Simulation summary

Compound; Symmetry; System; Functional; Remark; Result
isolated Ti adatom at the A step of stepped Hf(0001) (square microfacet); -; -; PBEsol; -; adatom energy at the step bottom relative to the terrace -0.835 eV
OH-terminated α-cristobalite SiO2(101) bearing 4.9 single Si–OH groups per square nanometer; -; "Cl atom (in C6H18ClInSbSi2; bonded to In; accepting an H bond from O) of the adsorbed product of the step O-InCl2* + Sb(SiMe3)3 → O-InCl(Sb(SiMe3)2)* + SiMe3Cl (earlier: InCl3 monomer binds at O-H and loses Cl as HCl), surface coverage 0.61 nm⁻²"; r2SCAN on r2SCAN+rVV10 geometries; "the product may have lower forms; less sure, as electrons probably drifted into a level that the hole pulls down"; "QTAIM charge of Cl in the presence of the core hole, including the hole's charge 0.07 e; core-hole-induced increase in the adsorbate's Bader electron count (overestimates CT) 0.12"
gaseous HfI; -; name: hafnium monoiodide; binary-encounter-Bethe (BEB) theory on G0W0 levels//ωB97X-D3(BJ); not checked against measurements; "rate coefficient for ionization by electron impact (Maxwell–Boltzmann distribution, k_BT_e = 2 eV) 2.1e-15 m³/s; rate coefficient for ionization by electron impact (Maxwell–Boltzmann distribution, k_BT_e = 3 eV) 1e-14 m³/s; rate coefficient for ionization by electron impact (Maxwell–Boltzmann distribution, k_BT_e = 5 eV) 4.1e-14 m³/s; rate coefficient for ionization by electron impact (Maxwell–Boltzmann distribution, k_BT_e = 10 eV) 1.4e-13 m³/s"
the reaction CH3C* → CH3* + C* on Al/Cu-terminated η2-CuAl(001) (axes b < c < a); -; -; r2SCAN+rVV10//rev-vdW-DF2; not checked against measurements; reaction energy relative to isolated adsorbed species, without coadsorbate interactions 0.41 eV
reaction Pt(CH3)2(CO)2(g) + 3 O3(g) → Pt(s) + 5/2 CO2(g) + 3 O2(g) + 3/2 CH4(g); -; -; RPBE//rev-vdW-DF2; this method missed its lab check, putting depositions too far uphill; "ΔE_rxn (electronic) -12.61 eV; free energy change of the reaction at 200 °C, 1 bar of each gas -14.17 eV; free energy change of the reaction at 300 °C, 1 bar of each gas -14.51 eV; free energy change of the reaction at 400 °C, 1 bar of each gas -14.83 eV"
RhSi (rhodium silicide); Pnma; substitutional Ni on the Rh site, element-rich limits at μi = μi(pure element) or where a vacancy formation energy reaches zero, other compounds neglected; PBEsol on r2SCAN geometries; not checked against measurements; "solution energy of Ni under Rh-rich conditions, relative to bulk Ni 0.72 eV; solution energy of Ni under Si-rich conditions, relative to bulk Ni -1.05 eV"
Ni3Si (trinickel silicide); Pm-3m; ordered fcc (L1_2), tensile axis ∥ [111], σij = 0 except for the axial component; PBEsol; -; "σ_true at 1% tensile strain 3.54 GPa; σ_true at 2.5% tensile strain 8.48 GPa; σ_true at 5% tensile strain 15.6 GPa; σ_true at 7.5% tensile strain 21.6 GPa"
gas-phase oxidative addition of HI to Ir(CH2CHCH2)(CO)2 to form IrH(CH2CHCH2)I(CO)2; -; -; PBE0-D3(BJ)//ωB97X-D3(BJ); the same calculation in ωB97M-V missed its lab check on activation energies; singlet TS enthalpy relative to isolated reactants (T = 298 K) -30.0 kJ/mol
c-silicon; -; substitutional Ga next to substitutional Se, charge 0, spin 1/2, about C3v symmetry, nucleus: Si with 3 Si at 2.34 Å and 1 Se at 2.49 Å, with the most spin, mean of 3 alike; HSE06; "probably depends on the cell's size; the isotropic part lacks core polarization"; "eigenvalue of A(²⁹Si) closest to zero -13.9 MHz; ²⁹Si hyperfine parameter A2 (principal values ordered by magnitude) -14.0 MHz; largest-magnitude principal value of the ²⁹Si hyperfine tensor -48.7 MHz"
reaction NiCp2* → Ni(cyclo[CCHCHCHCH])(Cp)* + H* on Ni/Si-terminated NiSi(111) precovered with 5.2 Cl per nm²; -; surface cell area 1.54 nm²; rev-vdW-DF2; "this method missed its lab check on clean surfaces' barriers; the layer rearranges into a higher form than its reference, and a lower one may exist; the search may have missed a lower arrangement of the layer"; "transition-state energy relative to the adsorbed reactant 1.12 eV; ΔΔE_TS (covered − clean, each vs. gas phase) 0.82 eV"
added helium atom in amorphous Ta2N; -; one simulation box, energy maximum along the lowest-barrier percolating route, surrounded by Ta at 1.90, 2.00 and 2.30 Å; r2SCAN; "a learned potential made the glass; no mode is imaginary here, as the unstable one also moves the host"; "He vib. freq. (lowest of 3, fixed host) 183 1/cm; He local vibrational mode (LVM) frequency (middle of three, fixed host) 598 1/cm; ω_max of the three He vibrational modes in the frozen-host approximation 808 1/cm"
C on Si's site near the interface of nitrided SiO2 on the polar faces of 4H-SiC; -; d = 1.9 Å into a-SiO2 from interface #2, 4H-SiC(000-1) (C face)/SiO2 (nitrided), site CN = 4 (to O); HISS; "one site in one model; shallow levels aren't counted; includes a wider rearrangement of the stack; its rebonding leaves an atom further out short of a bond; involves a charge that breaks a bond of the interface's own"; "lowest-formation-energy charge state with the Fermi level at the valence band edge of 4H-SiC 2 e; defect charge state with the Fermi level at the conduction band edge of 4H-SiC -2 e"
hafnon (hafnium silicate); -; Si-on-Hf antisite defect next to a Si-on-Hf antisite defect, charge -1, spin 1/2, about C1 symmetry, nucleus: O with 2 Si at 1.66 to 1.67 Å and 1 Hf at 2.31 Å, 1.67 Å from the atom with the most spin; DD-PBE0 on HSE06 geometries; this charge is never the stable one; "¹⁷O isotropic hyperfine coupling constant -37.8 MHz; anisotropic ¹⁷O hyperfine coupling constant b (A∥ = a + 2b) -6.30 MHz; CQ(¹⁷O) -4.85 MHz; Voronoi spin population of the atom 0.037 electrons"
vacant Si site on the Si-terminated (101) facet of WSi2 in the C11b structure; -; unreconstructed surface, lowest-energy termination; r2SCAN; "not checked against measurements; this ideal face wouldn't be stable in equilibrium; may not be converged with the cell's size"; effective formation energy at 300 °C relative to the stoichiometric bulk crystal 2.14 eV
VSi2 (vanadium disilicide); P6_222; P_i diffusion, P kick-out mechanism on the Si sublattice, rate-limiting saddle for three-dimensional diffusion, 5 Si and 5 V around P, host Si relaxed off-site; r2SCAN; -; "partial charge on phosphorus from Bader analysis -1.26 e; V_Bader(P) 15.6 Å3"
zinc-blende ZnS; -; substitutional Cl on the S site next to a H interstitial, charge 0, atom: Cl with 4 Zn at 2.36 to 2.79 Å, part of the defect; PBEsol ΔSCF on r2SCAN geometries; such values missed their lab check, which had only other elements; ΔEB(Cl 2p) relative to Cl_S (q = +1) -1.03 eV